DFT results

crystal & symmetry & case & functional & remark & result & experimental value \\
\hline
tetragonal Na$_{2}$HgSe$_{2}$ & I4/mmm & ε$_{biax}$ = +1.6% in the (001) plane & MN15 & - & computed energy band gap 3.2 eV & - \\
orthorhombic ZnAlAsO & Pca2$_{1}$ & - & LDA+U & - & computed energy band gap 0.5 eV & - \\
tetragonal BaSrCaWO$_{6}$ & I$\bar{4}$ & - & WC & doubtful: it includes the strain energy of another functional's geometry & energy relative to the composition-weighted average of Ba$_{2}$CaWO$_{6}$ and Sr$_{2}$CaWO$_{6}$ in their I4/m forms 4.596 meV/atom & - \\
triclinic Ca$_{3}$Hf$_{3}$Sb$_{2}$P$_{4}$ & P$\bar{1}$ & - & HSE06 hybrid DFT & - & E$_{f}$ -1.2 eV atom⁻¹ & - \\
GaAl2BAs4 & R3m & - & r2SCAN meta-GGA & - & harmonic average of the effective mass of holes over crystal directions 0.170 mₑ & - \\
Cs2PtCl2Br2 & Pmm2 & - & rev-vdW-DF2 & - & isotropic shear modulus μ (Hill approximation) 6.97 GPa; Hill-averaged Young's modulus 17.40 GPa; Voigt-Reuss-Hill Poisson ratio ν$_{VRH}$ 0.248; v$_{L}$ (polycrystal) 2.224 km s⁻¹; polycrystalline transverse sound velocity 1.287 km s⁻¹ & - \\
tetragonal Mg$_{3}$BN$_{3}$ & P4/mmm & ε$_{biax}$ = +1% in the (001) plane & r2SCAN meta-GGA & - & lattice parameter a 3.108 Å; length of lattice vector c 7.819 Å; calculated density 2.765 g cm⁻³; mean NN distance 1.750 Å; shortest Mg nearest-neighbour distance 2.009 Å; longest Mg bond length in the first coordination shell 2.267 Å & Mg3BN3 (hexagonal, Mg3BN3(I), low-pressure phase, P63/mmc): density 2.4 g/cm³ (calculated from lattice parameters) \\
BaPdZnAs2 & I-4m2 & - & DFT-LDA & - & mean density of states in a window of roughly ±0.2 eV centred on E$_{F}$ 0.514 states/eV per atom & - \\
trigonal Pd$_{2}$In$_{3}$ & P$\bar{3}$m1 & +1% strain applied along the [11$\bar{2}$0] axis & r2SCAN meta-GGA & - & mean density of states in a window of roughly ±0.2 eV centred on E$_{F}$ 0.282 states/eV per atom; elastic strain energy 0.634 meV/atom; longitudinal stress in uniaxial tension (+) or compression (−) 0.932 GPa & - \\
orthorhombic CuC$_{2}$N$_{3}$ & Cmcm & ε$_{biax}$ = +2% in the (010) plane & r2SCAN meta-GGA & - & computed min. direct gap 2.866 eV & - \\
CaAuMnSi2 & I-4m2 & - & PBEsol+SOC & - & net magnetic moment μ 0.7 μ_B/atom & - \\
inverse Heusler Ti$_{2}$CoAl & - & - & HSEsol & doubtful & net magnetic moment μ 0.5 μ_B/atom & - \\
tetragonal Ru$_{4}$PtAl$_{5}$ & P4/mmm & fixed Co$_{4}$PtAl$_{5}$ cell & GGA-PBEsol & - & mean density of states in a window of roughly ±0.2 eV centred on E$_{F}$ 0.501 states/eV per atom & - \\
orthorhombic PdSe$_{2}$F & C222$_{1}$ & +3% strain applied along the [100] axis & r2SCAN meta-GGA & - & mean atomic volume 19 Å³ per atom & - \\
trigonal SrMgCu$_{2}$Ga$_{2}$ & P$\bar{3}$m1 & - & r2SCAN meta-GGA & - & calculated density 5.364 g cm⁻³; mean NN distance 2.678 Å; lattice parameter a 4.299 Å; length of lattice vector c 7.321 Å; mean distance between the copper site and the 7 closest atoms 2.616 Å & - \\
monoclinic YSAt & P2$_{1}$/m & - & r2SCAN meta-GGA & - & static ε$_{r}$ 8 & - \\
trigonal Sn$_{2}$Te$_{3}$ & P$\bar{3}$m1 & - & r²SCAN+rVV10 & - & mean density of states in a window of roughly ±0.2 eV centred on E$_{F}$ 0.430 states/eV per atom & - \\
cubic LaAuSn & F$\bar{4}$3m & - & PET-OMAD-S (machine-learned potential) & - & E$_{f}$ -0.9 eV atom⁻¹ & - \\
triclinic Hg$_{3}$Mg$_{2}$Zn$_{2}$Se$_{7}$ & P1 & - & HSE06 hybrid DFT & - & mean atomic volume 27 Å³ per atom & - \\
CsRb2KAu2Bi2 & Pm & - & r²SCAN+D3(BJ)-ATM & doubtful & harmonic average of the effective mass of holes over crystal directions 1.763 mₑ & - \\
SrHfF6 & Fm-3m & - & HSE06 hybrid DFT & - & computed min. direct gap 9.294 eV & - \\
rhombohedral LiCuHfBr$_{6}$ & R3 & [1$\bar{1}$00], [0001] shear strain component = +0.75% & HSE06+D3(BJ) & - & min. optical phonon freq. at Γ (imag. as negative) 42.42 1/cm & - \\
cubic MgTiRhIn & F$\bar{4}$3m & - & DFT-LDA & without LO-TO splitting & highest optical phonon frequency at Γ 318 1/cm & - \\
rhombohedral La$_{2}$AsTe & R3m & - & GGA-PBEsol & - & mean atomic volume 31 Å³ per atom & - \\
PtN2O2 & R-3m & - & DFT-LDA & doubtful: it relaxed to a cell whose proportions differ from the given one's by over 8% & electron band mass 3.56 mₑ & - \\
tetragonal WRu$_{3}$Si$_{2}$ & P4/mmm & - & MS0 & - & mean density of states in a window of roughly ±0.4 eV centred on E$_{F}$ 0.378 states/eV per atom & - \\
tetragonal MnFe$_{2}$ZnN & P4/mmm & - & rMS-RPBEl & - & mean density of states in a window of roughly ±0.2 eV centred on E$_{F}$ 0.526 states/eV per atom; spin polarization P close to the Fermi level -43.84 %; largest local spin magnetic moment μ$_{spin}$ 3.325 μ_B & - \\
cubic ordered Hf$_{0.5}$Zr$_{0.5}$Co$_{2}$ & F$\bar{4}$3m & - & HSEsol & - & mean density of states in a window of roughly ±0.2 eV centred on E$_{F}$ 0.823 states/eV per atom & - \\
Li2AgPO4 & I-42m & - & PET-MAD-S 1.6 (machine-learned potential) & - & isotropic shear modulus μ (Hill approximation) 32.91 GPa; Hill-averaged Young's modulus 86.02 GPa; second-order elastic constant C$_{11}$ 137.6 GPa; second-order elastic constant C$_{12}$ 65.56 GPa; second-order elastic constant C$_{13}$ 59.63 GPa; second-order elastic constant C$_{33}$ 71.53 GPa & - \\
SrNiSiN & P4/nmm & - & GGA-PBEsol & - & min. optical phonon freq. at Γ (imag. as negative) 109.3 1/cm; ab-plane electron-phonon resistivity at 300 K 32.03 uOhm cm; c-axis ρ$_{e}$-ph at 300 K 96.59 uOhm cm; dimensionless electron–phonon coupling λ$_{el}$-ph 0.342; mean free path of electrons at 300 K 5.768 nm & - \\
tetragonal ordered In$_{0.25}$Ga$_{0.25}$Al$_{0.5}$Sb & I$\bar{4}$ & - & GGA-PBEsol & - & E$_{f}$ -0.1 eV atom⁻¹ & - \\
tetragonal Ca$_{4}$BiTe$_{2}$Br & I4/mmm & - & r2SCAN meta-GGA & - & E$_{f}$ -1.7 eV atom⁻¹ & - \\